Simulation summary

| formula | space group | case | method | result |
|---|---|---|---|---|
| Sc2SbSe | P-6m2, no. 187 | - | LDA | density of states within about 0.2 eV of the Fermi level 0.482 states/eV per atom; mean Fermi velocity 4.034 10⁵ m/s |
| TeSe(010) | P212121, no. 19 | 9.9 Å film | LDA | work function 5.0 eV |